DFT results

When gaseous SiBr(OMe)3 (name: bromotrimethoxysilane) is calculated with binary-encounter-Bethe (BEB) theory on Hartree-Fock orbitals with an ωB97M-V threshold (remark: not checked against measurements), the total electron ionization (EI) cross-section maximum is 18.4 Å² and the E(σ_max) for electron-impact ionization is 80 eV.
When gaseous WCp(CO)2(NO) (name: dicarbonyl(cyclopentadienyl)(nitrosyl)tungsten) is calculated with binary-encounter-Bethe (BEB) theory on Hartree-Fock orbitals with an ωB97M-V threshold (remark: not checked against measurements; Hartree-Fock's electronic state may differ from DFT's), the total electron ionization (EI) cross-section maximum is 23.0 Å² and the E(σ_max) for electron-impact ionization is 82 eV.